DFT results

YAsS (P4/nmm, tetragonal)
functional: r2SCAN
density: 5.25 g/cm³
energy above competing phases: 18 meV/atom
cohesive energy: 5.10 eV/atom
states at Fermi level: 0.07 per eV per atom

TiMoH₄ (P4/mmm, tetragonal)
functional: PBEsol
density: 5.90 g/cm³
states at Fermi level: 0.44 per eV per atom

PbNiO3 (R3c)
functional: r2SCAN+U
density: 8.81 g/cm³
energy above competing phases: -19 meV/atom

VCrH₃ (Cmme, orthorhombic)
functional: r2SCAN
density: 4.66 g/cm³
cohesive energy: 3.14 eV/atom
states at Fermi level: 0.321 per eV per atom

Sr₇Ti₉P₄O₁₆ (P4/mmm, tetragonal)
functional: r2SCAN
density: 4.72 g/cm³
energy above competing phases: 24 meV/atom
cohesive energy: 6.03 eV/atom
states at Fermi level: 0.30 per eV per atom

InTa₂Se₄ (Imm2, orthorhombic)
functional: r2SCAN
density: 7.54 g/cm³
cohesive energy: 4.90 eV/atom
states at Fermi level: 0.37 per eV per atom

ScBeB (P-6m2, hexagonal)
functional: r2SCAN+rVV10
density: 3.04 g/cm³
energy above competing phases: 177 meV/atom
cohesive energy: 5.17 eV/atom
states at Fermi level: 0.48 per eV per atom

Na₄Te₃ (I-43d, cubic)
functional: r2SCAN+rVV10
density: 3.90 g/cm³
energy above competing phases: 181 meV/atom
cohesive energy: 2.50 eV/atom
states at Fermi level: 0.62 per eV per atom

CaLaN₂H (P6₃mc, hexagonal)
functional: PBEsol
density: 4.95 g/cm³

Cr₂UO₆ (P-31m, trigonal)
functional: r2SCAN
density: 7.29 g/cm³
cohesive energy: 6.09 eV/atom
observed: Cr2UO6 (phase not stated): density = 7.31 g/cm³ (calculated from X-ray cell, powder X-ray diffraction)

TlMnF₄·H₂O (C2/c, monoclinic)
functional: r2SCAN+U
density: 5.16 g/cm³
energy above competing phases: 0 meV/atom

TlF (thallium fluoride) (Imm2, orthorhombic)
functional: r2SCAN+rVV10
density: 9.06 g/cm³
energy above competing phases: 25 meV/atom
cohesive energy: 3.48 eV/atom
observed: TlF (Pbcm): cohesive energy = 582 kJ/mol (heats of formation); TlF (orthorhombic, Pbcm): density = 8.36 g/cm³

BiAsTe₂Se (R3m, rhombohedral)
functional: r2SCAN+rVV10
density: 6.94 g/cm³
energy above competing phases: 38 meV/atom
cohesive energy: 2.82 eV/atom

Y₄BCF (R-3m, rhombohedral)
functional: PBEsol
density: 4.91 g/cm³
states at Fermi level: 0.45 per eV per atom

KNbO₂(OH)₂ (Ama2, orthorhombic)
functional: r2SCAN
density: 3.75 g/cm³
cohesive energy: 5.02 eV/atom

Y3PS3 (Pm-3m)
functional: r2SCAN
density: 3.83 g/cm³
energy above competing phases: 106 meV/atom
cohesive energy: 5.67 eV/atom

Ba₂Cu₂HfSe₅ (C2/m, monoclinic)
functional: r2SCAN+rVV10
density: 6.59 g/cm³
energy above competing phases: -6 meV/atom
cohesive energy: 4.80 eV/atom

NaInH₄ (Cmcm, orthorhombic)
functional: r2SCAN+rVV10
density: 2.71 g/cm³
energy above competing phases: 78 meV/atom
cohesive energy: 2.22 eV/atom

ZrCu₃Si₂ (P4/nmm, tetragonal)
functional: r2SCAN
density: 6.62 g/cm³
energy above competing phases: 95 meV/atom
cohesive energy: 4.79 eV/atom
states at Fermi level: 0.31 per eV per atom

WFeP2 (P63/mmc), no spin
functional: r2SCAN
density: 9.57 g/cm³

dolomite-type MgCd(CO3)2 (R-3)
functional: r2SCAN
density: 4.14 g/cm³
energy above competing phases: -6 meV/atom
cohesive energy: 5.37 eV/atom

rutile TaO2 (P42/mnm)
functional: optB86b-vdW
density: 9.98 g/cm³
energy above competing phases: 57 meV/atom
states at Fermi level: 0.42 per eV per atom
observed: density = 10 g/cm³ (tetragonal, 298 K)

ZrVO₃(PO₄) (P-1, triclinic)
functional: r2SCAN
density: 2.70 g/cm³
energy above competing phases: 1 meV/atom
cohesive energy: 6.24 eV/atom

Sr2AuN (Cmcm)
functional: r2SCAN
density: 6.83 g/cm³
energy above competing phases: 3 meV/atom
states at Fermi level: 0.08 per eV per atom

BaAlH₅ (P2₁, monoclinic)
functional: r2SCAN
density: 3.39 g/cm³
energy above competing phases: 7 meV/atom
cohesive energy: 2.91 eV/atom

HgIn (R-3m, rhombohedral)
functional: r2SCAN+rVV10
density: 10.54 g/cm³
energy above competing phases: -9 meV/atom
cohesive energy: 1.72 eV/atom
states at Fermi level: 0.41 per eV per atom

Ba4OI6 (P63mc)
functional: r2SCAN+rVV10
density: 5.10 g/cm³
energy above competing phases: -26 meV/atom
cohesive energy: 4.17 eV/atom

CrB-type niobium monoboride
functional: r2SCAN
density: 7.54 g/cm³
energy above competing phases: -49 meV/atom
cohesive energy: 7.16 eV/atom
states at Fermi level: 0.23 per eV per atom
observed: density = 7.6 g/cm³ (Bf, orthorhombic)

CsPO₂S (P-1, triclinic)
functional: r2SCAN+rVV10
density: 3.35 g/cm³
energy above competing phases: 15 meV/atom
cohesive energy: 4.55 eV/atom

MgWO4 (Cmcm)
functional: r2SCAN
density: 5.70 g/cm³
cohesive energy: 6.10 eV/atom
observed: MgWO4 (P2/c): density = 6.89 g/cm³

CaY₅P₄ (P-3m1, trigonal)
functional: r2SCAN
density: 3.79 g/cm³
energy above competing phases: 29 meV/atom
cohesive energy: 5.10 eV/atom
states at Fermi level: 0.34 per eV per atom

K2SrMgI6 (Cmc21)
functional: r2SCAN
density: 3.52 g/cm³
energy above competing phases: 19 meV/atom
cohesive energy: 2.90 eV/atom